Simulation summary

Calculations on a S atom occupying a Se lattice site (site 4 of 4) in ReW3Se8 [Imm2, #44] (1 in 16) with optPBE-vdW yield an electronic density of states near the Fermi level (within about 0.4 eV) of 0.189 states/eV per atom. Calculations on an Ag atom occupying a Cu lattice site in Sn2CuS4 [I41/amd, #141] (1 in 4) with OFR2 (remark: doubtful: it includes the strain energy of another functional's geometry) yield a substitution energy E_sub of 0.38 eV. With hybrid DFT (HSE06), we obtain for the (100) surface of Sc2Se2Te [Immm] (3.9 Å film) an average nearest-neighbour interatomic distance of 2.548 Å, a z_max − z_min of the slab's atomic positions of 3.364 Å and a closest atom–atom distance of 2.513 Å. With BLYP, we obtain for Cu substituting for Ni in ZrNi2Si2 [I4/mmm] (1 in 10) an electronic density of states near the Fermi level (within about 0.4 eV) of 0.542 states/eV per atom. Calculations on a sheet of SnMgSi2O6 [R3, #146] (1 layer) with r²SCAN+D3(BJ) (remark: doubtful) yield a directionally averaged hole effective mass (harmonic mean) of 7.502 m_e. With DFT (PBEsol), we obtain for the (001) surface of CsLiPbSe2 [C2/m] (9.8 Å film) a valence band maximum below the vacuum level of 3.81 eV. With DFT (r2SCAN), we obtain for the (0 1 0) face of Pd3Sb2 [Ibam, #72] (10.9 Å film) an average nearest-neighbour interatomic distance of 2.641 Å, a z_max − z_min of the slab's atomic positions of 8.740 Å and a closest atom–atom distance of 2.613 Å. With MACE-MPA-0 (machine-learned potential), we obtain for Sc2As [P4/nmm, #129] an elastic stiffness constant C44 of 46.01 GPa, a ν (Hill average) of 0.249, a polycrystalline longitudinal sound velocity of 5.769 km s⁻¹, a polycrystalline shear wave velocity of 3.334 km s⁻¹ and a Debye temperature from elastic constants of 406.8 K. With r²SCAN+D3(BJ)-ATM, we obtain for Ag3AsS4 [I-42m, #121] (remark: doubtful) a directionally averaged hole effective mass (harmonic mean) of 0.906 m_e. Calculations on Ga3InSb4Se4Te8 [Pm, #6] with r²SCAN+D3(BJ) yield a cell volume per atom of 29.0 Å³ per atom. Calculations on a Fe atom occupying a vanadium lattice site in D022 Al3V (20% Fe) with DFT (PBEsol) yield an electronic density of states near the Fermi level (within about 0.4 eV) of 0.384 states/eV per atom, a DOS spin polarization near EF of -14.14 %, a net spin magnetization integrated over the cell of 1.754 Bohr magnetons and a highest spin magnetic moment among all atomic sites of 1.548 Bohr magnetons. With hybrid DFT (HSE06), we obtain for a H atom occupying an O lattice site in NbO [Pm-3m, #221] (1 in 12) a substitution energy E_sub of 5.01 eV. Calculations on a neutral Fe vacancy (next to 3 Fe, 8 Ni and 1 Si) in Fe5Ni6Si [C2/m] (24-atom cell, from the pure elements) with BEEF-vdW (remark: doubtful: it includes the strain energy of another functional's geometry) yield an E_f of 1.24 eV. Calculations on the (11-20) face of GaMg3 [P-6m2, #187] (9.5 Å film) with DFT (r2SCAN) yield a work function φ of 3.54 eV. With DFT (PBEsol), we obtain for Sn2Pb3SSe4 [I4/mmm, #139] a lowest ω_opt(Γ) (< 0 if imaginary) of 14.29 cm^-1. Calculations on the (11-20) face of Pb2NaRbAs2 [P3m1, #156] (10.7 Å film) with HISS yield a calculated bandgap energy of 0.83 eV.